r2SCAN+U gives Na$_2$UNbO$_6$ (sodium uranium niobium oxide) [P4mm, #99] a CBM effective mass of 4.50 mₑ.
r2SCAN+rVV10 predicts that C$_{24}$H$_{42}$As$_2$Cl$_2$Pd [P$\bar{1}$, #2] has a CBM effective mass of 6.00 mₑ.
r2SCAN predicts that SrCaPdO$_3$ (strontium calcium palladium oxide) [Imm2, #44] has a CBM effective mass of 0.51 mₑ.
r2SCAN gives Ba$_4$Ti$_3$O$_{10}$ (barium titanium oxide) [I4/mmm, #139] a CBM effective mass of 0.73 mₑ.
r2SCAN+rVV10 predicts that Tl$_4$TeCl$_2$ [I$\bar{4}$2d, #122] has a CBM effective mass of 0.34 mₑ.
r2SCAN predicts that TbDyO2Se [P3m1] has a CBM effective mass of 0.63 mₑ.
r2SCAN+rVV10 predicts that PdPt$_3$S$_8$ (palladium platinum sulfide) [R$\bar{3}$m, #166] has a CBM effective mass of 0.41 mₑ.
r2SCAN+rVV10 gives SnSe (tin selenide) [I4/m, #87] a CBM effective mass of 0.48 mₑ.
r2SCAN predicts that RbZnBe$_3$F$_9$ (rubidium zinc beryllium fluoride) [P$\bar{6}$c2, #188] has a CBM effective mass of 0.63 mₑ.
r2SCAN+U gives NaCuCrCl$_6$ (sodium copper chromium chloride) [C2, #5] a CBM effective mass of 23.00 mₑ.
r2SCAN predicts that LaAl(BO$_3$)$_2$ [R$\bar{3}$, #148] has a CBM effective mass of 5.60 mₑ.
r2SCAN+rVV10 gives Na$_3$Sr$_3$GaP$_4$ (sodium strontium gallium phosphide) [P6$_3$mc, #186] a CBM effective mass of 0.32 mₑ.